Simulation summary

an O vacancy with 2 N in place of 2 O beside it near the interface of amorphous SiO2 on β-Ga2O3(-201), 1.0 Å into the β-Ga2O3 from interface 1 | DFT-HSE06 (remark: one site in one model; involves a charge at which two N have bonded as N2 or its anion; the defect moves or rebonds away from this site; includes a wider rearrangement of the stack; this method missed its lab check) | ε(+4/+1) above the β-Ga$_{2}$O$_{3}$ valence band maximum: 2.14 eV
Sn on Ga's site with added H near the interface of amorphous Al2O3 on β-Ga2O3(-201), β-Ga$_{2}$O$_{3}$, 0.5 Å from interface 1 | DFT-HSE06 (remark: one site in one model; one charge is only metastable; this method missed its lab check) | ε(+2/+1) above the β-Ga$_{2}$O$_{3}$ valence band maximum: 4.23 eV